{"formula": "Ag2NiFeF7", "sg": "Imma", "xc": "r²SCAN+U", "band gap pressure coefficient [meV/GPa]": -37.0, "calculated band gap volume deformation potential [eV]": 3.13, "calculated rate of change of the minimum vertical gap with the natural logarithm of volume [eV]": 3.29, "logarithmic derivative of the magnetic moment with respect to volume": 0.05, "K [GPa]": 84.5}
{"formula": "C18H12CrF6", "sg": "P-1", "xc": "r²SCAN+rVV10", "band gap pressure coefficient [meV/GPa]": 43.5, "calculated band gap volume deformation potential [eV]": -0.54, "calculated rate of change of the minimum vertical gap with the natural logarithm of volume [eV]": -0.60, "K [GPa]": 12.4}
{"formula": "CoBr2·2H2O", "sg": "C2/m", "xc": "r²SCAN+U+rVV10", "band gap pressure coefficient [meV/GPa]": 2.3, "calculated band gap volume deformation potential [eV]": -0.05, "calculated rate of change of the minimum vertical gap with the natural logarithm of volume [eV]": -0.18, "logarithmic derivative of the magnetic moment with respect to volume": 0.02, "K [GPa]": 20.4}
{"formula": "CaS2Se2Y2", "sg": "P2/m", "xc": "r²SCAN+rVV10", "band gap pressure coefficient [meV/GPa]": -33.2, "calculated band gap volume deformation potential [eV]": 1.64, "calculated rate of change of the minimum vertical gap with the natural logarithm of volume [eV]": 1.78, "K [GPa]": 49.4}
{"formula": "C16H15CdClN2O2S", "sg": "P-1", "xc": "r²SCAN+rVV10", "band gap pressure coefficient [meV/GPa]": -109, "calculated band gap volume deformation potential [eV]": 1.34, "calculated rate of change of the minimum vertical gap with the natural logarithm of volume [eV]": 1.10, "K [GPa]": 12.3}
{"formula": "CoO6PtTe", "sg": "P42nm", "xc": "r²SCAN+U", "band gap pressure coefficient [meV/GPa]": 20.5, "calculated band gap volume deformation potential [eV]": -4.27, "calculated rate of change of the minimum vertical gap with the natural logarithm of volume [eV]": -4.33, "logarithmic derivative of the magnetic moment with respect to volume": 0.05, "K [GPa]": 209}
{"formula": "CaCeH6Re", "sg": "F-43m", "xc": "r2SCAN meta-GGA", "band gap pressure coefficient [meV/GPa]": -6.9, "calculated band gap volume deformation potential [eV]": 0.51, "calculated rate of change of the minimum vertical gap with the natural logarithm of volume [eV]": 0.46, "logarithmic derivative of the magnetic moment with respect to volume": 0.19, "K [GPa]": 73.6}
{"formula": "BaO4Sc2", "sg": "Cmcm", "xc": "r2SCAN meta-GGA", "band gap pressure coefficient [meV/GPa]": -5.0, "calculated band gap volume deformation potential [eV]": 0.72, "calculated rate of change of the minimum vertical gap with the natural logarithm of volume [eV]": 0.58, "K [GPa]": 144}
{"formula": "Ba3F8", "sg": "Cm", "xc": "r2SCAN meta-GGA", "band gap pressure coefficient [meV/GPa]": -19.0, "calculated band gap volume deformation potential [eV]": 0.59, "calculated rate of change of the minimum vertical gap with the natural logarithm of volume [eV]": 0.50, "logarithmic derivative of the magnetic moment with respect to volume": 0.02, "K [GPa]": 30.9}
{"formula": "STe2Y2", "sg": "Ibam", "xc": "r²SCAN+rVV10", "band gap pressure coefficient [meV/GPa]": -77.7, "calculated band gap volume deformation potential [eV]": 4.54, "calculated rate of change of the minimum vertical gap with the natural logarithm of volume [eV]": 7.35, "K [GPa]": 58.5}
{"formula": "Fr2I6Sn", "sg": "Fm-3m", "xc": "r²SCAN+rVV10", "band gap pressure coefficient [meV/GPa]": -213, "calculated band gap volume deformation potential [eV]": 2.86, "calculated rate of change of the minimum vertical gap with the natural logarithm of volume [eV]": 2.86, "K [GPa]": 13.4}
{"formula": "BaF6Ru", "sg": "R-3m", "xc": "r2SCAN meta-GGA", "band gap pressure coefficient [meV/GPa]": -3.5, "calculated band gap volume deformation potential [eV]": 0.20, "calculated rate of change of the minimum vertical gap with the natural logarithm of volume [eV]": 0.16, "logarithmic derivative of the magnetic moment with respect to volume": 0.03, "K [GPa]": 57.7}